Computed values

compound & case & method & remark & stable charge across the gap of monolayer WS2 [e] \\
\hline
an O vacancy near the interface of amorphous HfO2 on monolayer WS2 & 1.1 Å into the amorphous HfO2 from interface 1, at a site bonded to 2 Hf & TASK & one site in one model; shallow levels aren't counted; the defect moves or rebonds away from this site; a lower structure may be missing & 2 \\